Simulation summary

Calculations on electrons in La2Si3O9 [P63/m] with r²SCAN+SOC yield a highest power factor over relaxation time (300 K) of 4.2 ×10¹⁰ W/(m K² s), a highest power factor over relaxation time (600 K) of 4.6 ×10¹⁰ W/(m K² s) and a highest power factor over relaxation time (900 K) of 3.7 ×10¹⁰ W/(m K² s).

Calculations on n-type carriers in aluminum selenide (AlSe) [No. 194] with r²SCAN+SOC yield a highest power factor over relaxation time (with a coefficient of at least 100 microvolt per K, 300 K) of 14 ×10¹⁰ W/(m K² s).

With r²SCAN+SOC, we obtain for hole transport in C$_{4}$H$_{5}$LiO$_{6}$ [No. 4] (remark: The holes are so heavy that they may hop rather than move in bands, which the calculation assumes) a highest power factor over relaxation time (300 K) of 14 ×10¹⁰ W/(m K² s), a highest power factor over relaxation time (600 K) of 13 ×10¹⁰ W/(m K² s) and a highest power factor over relaxation time (900 K) of 11 ×10¹⁰ W/(m K² s).

Calculations on holes in Sr3Nb2O8 [R-3m] with r²SCAN+SOC yield a highest power factor over relaxation time (300 K) of 27 ×10¹⁰ W/(m K² s), a highest power factor over relaxation time (600 K) of 33 ×10¹⁰ W/(m K² s) and a highest power factor over relaxation time (900 K) of 32 ×10¹⁰ W/(m K² s).